Calculations on (cyclopentadienyl)tris(dimethylamido)hafnium adsorbed on a full inhibitor layer of trimethoxy(propyl)silane (bound by Si(nPr)(OMe)3 + H* → SiC5H13O2* + CH4O; 2.8 per nm²), less one molecule per cell, on amorphous SiO2 with 4.1×10¹⁴ OH/cm² (1.45 nm² surface unit cell) with transition-state theory on optB88-vdW//r2SCAN+rVV10 (remark: not checked against measurements; one patch of a glass that a learned potential made; the adsorbed precursor has a lower state, perhaps behind a barrier; the slab has a lower form; with estimated vibrations) yield an Arrhenius E_des for intact molecular desorption at 250 °C of 1.17 eV, a common logarithm of k_des in s⁻¹ for the molecularly adsorbed species leaving intact at 150 °C of 5.2, a common logarithm of k_des in s⁻¹ for the molecularly adsorbed species leaving intact at 250 °C of 7.9 and a common logarithm of k_des in s⁻¹ for the molecularly adsorbed species leaving intact at 350 °C of 9.6.